First-principles data

Formula	Symmetry	System	Theory	Remark	Result
amorphous In-Ga oxide (In:Ga = 2:1)	-	In atom (bonded to 5 O; 3.56 Å from the defect) at interstitial H (charge -1; as H on metal; nearest metals In at 1.8 Å, In at 2.3 Å, Ga at 2.5 Å, In at 3.2 Å and Ga at 3.5 Å)	r²SCAN	not checked against measurements; a learned potential made the glass; usually not the lowest form at this charge; without the cell's charged background, about 0.2 eV higher per unit of positive charge; with the core hole its sign may differ	initial-state indium 1s core-electron binding energy minus its mean value in the film without defects -0.04 eV; initial-state In 1s core-level binding energy shift relative to the same atom in the defect-free structure -0.08 eV
amorphous In-Ga oxide (In:Ga = 3:1)	-	O atom (bonded to 3 In and 1 Ga at 1.98 to 2.37 Å), defect-free, quenched sample 6	LAK on r²SCAN geometries	such values missed their lab check; a learned potential made the glass; the sign means little, as η is near 1	¹⁷O quadrupolar coupling constant C_Q 2.18 MHz
gas-phase formation of NbH4F and SiH3F from NbH3F2 and SiH4 via ligand exchange	-	-	ωB97X-D3(BJ)	-	Nb-H bond length in the first product (bond formed by the reaction) 1.70 Å; Mayer bond order of the new Nb-H bond in the first product 0.95; net atomic charge of Nb in the first product by Hirshfeld partitioning 0.75 e; d(Si–F) of the new bond in the second product 1.61 Å; second-product Mayer bond order for the newly created Si–F bond 1.06; Hirshfeld charge on Si in the second product 0.43 e
Si0.5Ge0.5(100)-2×1 capped with one Cl per dimer atom	-	etch step (*Ge)(*Si)(*SiCl)GeCl + Cl(g) → (*Ge)(*SiCl)GeCl2 + *Si• (Cl• breaking the Ge-Si back bond, from the Ge side), at a site where one Ge atom starts bonded to Cl at 2.16, Si at 2.41, Si at 2.47, Ge at 2.44 Å, 1.22 nm² cell	r²SCAN+rVV10	one random arrangement of the alloy; without the halogen atom's spin-orbit coupling	ZPE correction to the adsorption energy before reaction 0.01 eV
Zn/O co-doped AlN (4.17% Zn on metal sites, 4.17% O on anion sites) constrained to the flat-layered hexagonal geometry	-	zero stress, one Al46Zn2N46O2 special quasirandom structure (SQS)	HSE06 on r²SCAN+rVV10 geometries	this method missed its lab check	theoretical energy gap (counting any defect levels) 4.56 eV
reaction RuCp2* → Ru(Cp)* + (Cp)* on Al-terminated RuAl(100) precovered with 2.5 (Cp) per nm²	-	surface cell area 1.61 nm²	harmonic transition-state theory on RPBE//rev-vdW-DF2	only an estimate, as no saddle converged; may be too fast, as any rise to the separated fragments isn't counted; the reactant is unbound in this method, so this means little	log10 of the forward rate constant in s⁻¹ at 200 °C -24.1; log10 of the forward rate constant in s⁻¹ at 300 °C -17.8; log10 of the forward rate constant in s⁻¹ at 400 °C -13.4
amorphous indium zinc oxide with an atomic In:Zn ratio of 1:2	-	O atom (bonded to 2 In and 2 Zn; 3.62 Å from the defect) at interstitial H (charge +1; as a hydroxyl; nearest metals Zn at 2.3 Å, Zn at 2.4 Å, Zn at 2.5 Å, In at 2.6 Å and Zn at 2.7 Å)	r²SCAN	not checked against measurements; a learned potential made the glass; includes a lasting rearrangement of the glass; without the cell's charged background, about 0.2 eV higher per unit of positive charge; with the core hole its sign may differ	initial-state oxygen 1s core-electron binding energy minus its mean value in the film without defects -0.06 eV; initial-state O 1s core-level binding energy shift relative to the same atom in the defect-free structure -0.43 eV
tungsten (W)	Im-3m, no. 229	Zr solute substituting for W at the 71° mixed dislocation with Burgers vector 1/2⟨111⟩, 1/2⟨111⟩(110) slip system, dislocation line along ⟨111⟩, one defect every 8.2 Å along the dislocation	GGA-PBEsol	-	nearest-neighbor distance of Zr in the bulk 2.77 Å; Löwdin charge of Zr in the bulk -0.08 e
NbN/Al0.86B0.14N/NbN stack in short circuit ((0001)-oriented wurtzite film, Nb-terminated (111) electrodes)	-	8 cation planes thick, ordered alloy with zigzag chains of the rarer cation, rock-salt NbN strained to fit the film, single domain, at the interface that the polarization points away from	r²SCAN+rVV10	not checked against measurements; an electrode reconstructed; an interface reacted	d(outermost film cations–first electrode plane) 2.59 Å; interface-plane rumpling on the electrode side 0.41 Å; areal charge density σ of the nearer electrode half from Bader analysis 5.52 e/nm²; mean QTAIM charge of the outermost N atoms in the film -2.24 e; signed distance from the film's outermost cation plane to its outermost nitrogen atom (outward positive) 1.11 Å
pristine rhodium (111) substrate	-	Cl atom (bonded to 3 Rh of the surface) of the adsorbed product of the step SiCl4 → SiCl3* + Cl*, at a coverage of 1.01/nm²	RPBE ΔSCF on r²SCAN+rVV10 geometries	not checked against measurements; the product may have lower forms	BE(Cl 2p3/2) + Φ(adsorbate-free surface) − BE(Cl 2p3/2, Cl bonded to Si in SiCl4 gas) -3.00 eV
aluminum nitride (AlN)	-	Li substitutional on Al, charge 0, spin 1, about Cs symmetry, nucleus: Al with 4 N at 1.87 to 1.89 Å, 1.89 Å from the atom with the most spin, mean of 2 alike	DD-PBE0 on HSE06 geometries	-	spin-up minus spin-down electron count in the atom's Voronoi cell -0.002 electrons
dinickel silicide (Ni2Si)	Pnma, no. 62	Ru substitutional on Si	PBEsol on r²SCAN geometries	not checked against measurements	heat of solution of ruthenium (references: bulk Ru and bulk Si) 3.29 eV
B on the Si sublattice at the Σ3 (111)[1-10] symmetric tilt GB of CaF2-type NiSi2	-	solute coverage of one atom per 0.88 nm²	r²SCAN	not checked against measurements	change in Griffith work of interfacial separation per solute atom (Rice-Wang, negative if embrittling), solute kept at the site where cleavage finds it -0.08 eV; change in work of separation per unit area (solute left in its as-cleaved position) -0.01 J m-2; surface segregation energy from a substitutional site in bulk NiSi2, solute left at its as-cleaved site (negative if bound) -0.04 eV
perovskite CaTiO3 with 2 K for Ca and 2 Ta for Ti in 8 formula units	-	one quasi-random cell, stress-free	GGA-PBEsol	not checked against measurements; the perovskite cell's tilts and polarity may come from its cation order	total energy relative to the perovskite end members (0.75 CaTiO3 + 0.25 KTaO3) 110.0 meV per formula unit
surface-bound CH3F on aluminum-terminated NiAl(100)	-	-	rev-vdW-DF2	-	adsorption-induced change in zero-point energy 0.03 eV; net Bader charge of the adsorbate -0.13 e; ΔWF on adsorption, 1.0 nm² per adsorbate -0.80 eV; highest-frequency harmonic mode of the adsorbate 3094 1/cm
TiRu	Pm-3m, no. 221	Sn diffusion by exchange with a vacancy, Ti-site substitutional–vacancy pair, vacancy also on the Ti site	r²SCAN	-	net Bader charge of the Sn atom in the transition state 0.35 e; m_Sn at the TS 0 μB; saddle-point relaxation volume 3.2 Å³; closest Sn-Ru contact in the saddle-point configuration 2.69 Å; closest Sn-Ti contact in the saddle-point configuration 3.04 Å